First-principles data

formula & system & theory & remark & highest occupied state of the slab's upper half relative to the vacuum level [eV] & lowest empty level of the top half of the slab, measured from vacuum [eV] \\
\hline
hydroxylated rutile SnO2(110), with 4.7 terminal OH and 4.7 bridging OH per nm² & periodic surface cell, 1.29 nm² in area & HSE06//r²SCAN+rVV10 & sensitive to the slab's thickness & -8.39 & -5.00 \\
4H-SiC(0001), with one H on each top Si atom, after replacing 9.2 H per nm² by F & periodic surface cell, 0.98 nm² in area & HSE06//r²SCAN+rVV10 & a rebuilt layer, which a real surface needn't reach; on the hexagonally stacked one of this polytype's two terraces; r2SCAN+rVV10 missed its lab check on level shifts & -8.63 & -5.25 \\